Computed values

Compound & Space group & System & Functional & Remark & Electron affinity (EA) [eV] \\
\hline
Cs2KRhCl6 & Fm-3m & (110) surface, 7.4 Å film & SG4 & - & 3.4 \\
CsO3Cl & R3m & (11-20) slab, slab thickness = 9.5 Å & HSE06@PBE & - & 0.8 \\
SrScCuTe3 & Cmcm & (110) slab, slab thickness = 4.0 Å & GAM & - & 3.8 \\
CuZnGaSe3 & Cm & (010) slab, slab thickness = 4.0 Å & hybrid DFT (HSE06) & - & 3.2 \\
PtTeCl2 & P-1 & nanosheet, 2-layer-thick film & rVV10 & - & 5.8 \\
HfSe3 & P21/m & sheet, 1 layer & rVV10 & - & 5.1 \\
InSiS3 & P-31m & nanosheet, 2-layer-thick film & HSE06+D3 & - & 4.2 \\
ZrNbNO3 & P2_1 & (100) slab, slab thickness = 5.0 Å & HISS & - & 4.2 \\
CsAlSe2 & C2/c & (001) slab, slab thickness = 11.1 Å & DFT (r2SCAN) & - & 2.3 \\
MgZrNi2Bi2 & I-42d & (110) slab, slab thickness = 4.4 Å & hybrid DFT (HSE06) & - & 3.4 \\
HfWTi2O8 & - & (100) film, about 10 Å thick ({100} on the underlying tetragonal axes) & hybrid DFT (HSE06) & doubtful & 5.1 \\
KAuCdS2 & P2/c & (010) slab, slab thickness = 16.0 Å & hybrid DFT (HSE06) & - & 2.4 \\
BeZnTe2 & P3m1 & (11-20) slab, slab thickness = 8.2 Å & HLE17 & - & 3.8 \\
ordered CdS0.2Te0.8 & Cm & (010) slab, slab thickness = 6.8 Å & N12 & - & 3.6 \\
KHBr2 & P6_3/mmc & (11-20) slab, slab thickness = 12.8 Å & optPBE-vdW & - & 2.4 \\
AsP3 & Cm & nanosheet, 2-layer-thick film & r2SCAN+rVV10 & doubtful & 4.7 \\
CuBiSeTe & - & neutral point defect Se_{Te} in a sheet, calculated in a cell of 32 atoms & DFT-PBEsol & - & 4.8 \\
K3H2F & Immm & (100) surface, 7.7 Å film & r2SCAN+rVV10 & - & 0.5 \\
MgCd2Zn3S6 & P31m & (10-10) slab, slab thickness = 5.9 Å & LAK & - & 3.5 \\
ScInCrF6 & C2 & (100) surface, 5.8 Å film & hybrid DFT (HSE06) & - & 1.5 \\
Cs2InCrI6 & Fm-3m & (110) slab, slab thickness = 16.6 Å & DFT-PBEsol & not the ground state & 4.8 \\
SnZnSe2 & P6_3mc & nanosheet, 2-layer-thick film & r2SCAN-L & doubtful & 5.5 \\
ordered W0.5Mo0.5S1.5Se0.5 & Pmc2_1 & nanosheet, 1-layer-thick film & rVV10 & doubtful & 4.4 \\
TlF & Pmmn & (010) slab, slab thickness = 17.8 Å & WC & - & 2.3 \\
ordered Sn0.5Ge0.5Se0.5Te0.5 & Cc & (010) slab, slab thickness = 4.2 Å & hybrid DFT (HSE06) & - & 3.7 \\
Cs2ThI6 & P-3m1 & (0001) surface, 6.8 Å film & HISS & - & 2.4 \\
YBiO3 & R-3 & (0001) surface, 9.8 Å film & MS1 & - & 3.2 \\
ordered Mg0.4Zn0.6S0.8Te0.2 & R3m & (11-20) slab, slab thickness = 3.9 Å & DFT (r2SCAN) & - & 3.1 \\
SnS2 & - & nanosheet & DFT (LDA) & - & 5.4 \\
Ga6Se5S & - & point defect Te_{Se} (site 4 of 5) in a sheet, 1 in every 15 substituted & EV93 & doubtful & 3.2 \\
In2GeSTe2 & I4mm & (100) slab, slab thickness = 8.4 Å & vdW-DF2 & - & 4.6 \\
Ge2Si5C & Cm & (010) slab, slab thickness = 3.7 Å & hybrid DFT (HSE06) & - & 4.4 \\